Calculated properties

| crystal | space group | functional | mean atomic volume [Å³/atom] |
|---|---|---|---|
| Al2F12Sn3 | C2/m, #12 | DFT (r2SCAN) | 14.4 |
| Zr3BSe2 | P63/mmc | DFT (r2SCAN) | 18.4 |